First-principles data

SevenNet-l3i5 (machine-learned potential) gives Au substituting for Ni (3-fold site) in Ti4NbNi3Ge4 in Pm (1 in 6) an energy of substitution of 0.9 eV.

DFT (r2SCAN) predicts that Pt_Ag (site 2 of 3) in Ag5Cu4 in C2/m (site fraction 1/20) has an energy of substitution of -0.5 eV.

r2SCAN+rVV10 gives Ga_As (3-fold site) in As2Se3 in C2/m (site fraction 1/12) an energy of substitution of -0.7 eV.

DFT (r2SCAN) gives Si_Al in MgAu8Al2 in P-1 (site fraction 1/6) (remark: doubtful) an energy of substitution of 1.4 eV.

AM05 gives W_Ta (15-fold site) in Ta4Cr3 in Cmmm (site fraction 1/16) (remark: doubtful: it includes the strain energy of another functional's geometry) an energy of substitution of 0.4 eV.

DFT (r2SCAN) predicts that Pb_W in W (site fraction 1/54) (remark: doubtful) has an energy of substitution of 3.1 eV.

DFT (r2SCAN) gives Hf_Zr (6-fold site) in Sc2Zr3C4 in C2/m (site fraction 1/9) an energy of substitution of -0.1 eV.

hybrid DFT (HSE06) gives Nb_Cu in L12 AuCu3 in Pm-3m (site fraction 1/24) an energy of substitution of 1.4 eV.

DFT (r2SCAN) predicts that Al_Ge (site 5 of 8) in Sn3Ge8Si3 in Cm (site fraction 1/16) has an energy of substitution of 0.0 eV.

optB88-vdW predicts that Sb_Se (site 6 of 6) in TiMo2Se6 in P3m1 (site fraction 1/24) (remark: doubtful: it includes the strain energy of another functional's geometry) has an energy of substitution of 1.9 eV.

DFT (r2SCAN) predicts that Hf_Sc in L21 ScCu2Ga (site fraction 1/8) has an energy of substitution of 0.3 eV.

SOGGA11 predicts that As_N (site 3 of 3) in Ti4VC2N3 in R3m (site fraction 1/12) (remark: doubtful: it includes the strain energy of another functional's geometry) has an energy of substitution of 4.0 eV.

PET-OMat-S (machine-learned potential) gives Mn_Ru in La5Ru3Al2 in I213 (site fraction 1/12) an energy of substitution of 1.4 eV.

r2SCAN+SOC gives Zn_Al in LaYGaAl in F-43m (site fraction 1/16) an energy of substitution of 0.0 eV.

hybrid DFT (HSE06) predicts that Mg_Cd (3-fold site) in NaCd4As3 in R-3m (site fraction 1/16) (remark: doubtful: it includes the strain energy of another functional's geometry) has an energy of substitution of -1.0 eV.

r2SCAN+SOC gives Sn_In (12-fold site) in Ag7Cu2In3 in Pm (site fraction 1/9) (remark: doubtful: it includes the strain energy of another functional's geometry) an energy of substitution of 0.3 eV.

DFT (PBEsol) predicts that Ba_Sr in ordered Sr0.5Ca0.5N2 in C2 (site fraction 1/4) has an energy of substitution of 0.1 eV.

PET-OMat-S (machine-learned potential) gives Bi substituting for Te in a sheet of WSTe (1 in 12) an energy of substitution of 1.1 eV.

AM05 gives Rh substituting for Ru in WMoRu3Co3 in P-6m2 (1 in 9) (remark: doubtful: it includes the strain energy of another functional's geometry) an energy of substitution of -0.4 eV.

PBEsol+D3 predicts that As substituting for Ge (6-fold site) in titanite-type CaGe2O5 in C2/c (1 in 8) (remark: doubtful: it includes the strain energy of another functional's geometry) has an energy of substitution of 2.7 eV.

PET-OMat-S (machine-learned potential) gives S_Se in BeAg2GeSe4 in I-4 (site fraction 1/16) an energy of substitution of -0.2 eV.

PET-OMAD-S+D3(BJ) (machine-learned potential) predicts that Sn_Al in TaFe2Al in P4/mmm (site fraction 1/8) has an energy of substitution of 1.2 eV.

DFT (PBEsol) predicts that Mn substituting for Ir (next to 1 Co and 6 La) in La6Ir2CoAu in R3 (1 in 6) has an energy of substitution of 2.7 eV.

SevenNet-l3i5 (machine-learned potential) predicts that N_O (site 1 of 3) in γ-Ti3O5 in C2/c (site fraction 1/20) has an energy of substitution of 2.3 eV.

DFT (PBEsol) predicts that Li substituting for Mg (site 2 of 3) in Mg5Zn3O8 in P2/m (1 in 10) has an energy of substitution of 3.2 eV.

DFT (PBEsol) gives Ga_Zn (site 2 of 4) in Hf3VZn8 in Cm (site fraction 1/24) an energy of substitution of -0.4 eV.

MACE-MPA-0 (machine-learned potential) predicts that Se_Te in Ba2CuTeO6 in I4/mmm (site fraction 1/4) has an energy of substitution of 2.4 eV.

PET-OMat-S (machine-learned potential) gives Co_Pd (14-fold site) in Pd3B in Pnma (site fraction 1/24) an energy of substitution of 0.9 eV.

hybrid DFT (HSE06) predicts that Ge substituting for P (next to 3 Nb and 3 Ta) in Ta2Nb4As3P3 in C2 (1 in 9) (remark: doubtful: it includes the strain energy of another functional's geometry) has an energy of substitution of 1.8 eV.

hybrid DFT (HSE06) gives P substituting for S (next to 4 Cd) in Cd3ZnS2Te2 in Pm (1 in 8) (remark: doubtful: it includes the strain energy of another functional's geometry) an energy of substitution of 2.4 eV.

DFT (r2SCAN) predicts that Ga_Ge in Hf2GeSb in P63/mmc (site fraction 1/8) (remark: doubtful) has an energy of substitution of 0.9 eV.

TM gives Mo_V in Zr2V3Ir in R-3m (site fraction 1/12) (remark: doubtful: it includes the strain energy of another functional's geometry) an energy of substitution of 0.2 eV.